Simulation summary

At the r2SCAN level, tetragonal TiV$_5$Ir$_2$ [P-4m2] shows an interband contribution to ε$_2$ at 0.5 eV of 74, an interband contribution to ε$_2$ at 0.75 eV of 83, an interband contribution to ε$_2$ at 1 eV of 55, an interband contribution to ε$_2$ at 1.25 eV of 49, an interband contribution to ε$_2$ at 1.5 eV of 50 and an interband contribution to ε$_2$ at 2 eV of 38.

At the r2SCAN+rVV10 level, hexagonal Ba$_2$Au$_2$SbAs [P-6m2] shows an interband contribution to ε$_2$ at 0.5 eV of 5.4, an interband contribution to ε$_2$ at 0.75 eV of 10, an interband contribution to ε$_2$ at 1 eV of 6.9, an interband contribution to ε$_2$ at 1.25 eV of 5.9, an interband contribution to ε$_2$ at 1.5 eV of 8.0 and an interband contribution to ε$_2$ at 2 eV of 18.